DFT results

## tetragonal Sr2PdIn2Sn4 [#139]
GGA-PBEsol results
C33: 72.32 GPa
C44: 8.86 GPa
ν_H: 0.408
speed of sound (longitudinal, polycrystalline): 3.116 km/s
transverse sound velocity v_t of the polycrystalline aggregate: 1.230 km/s
Debye temperature from elastic wave velocities: 139.3 K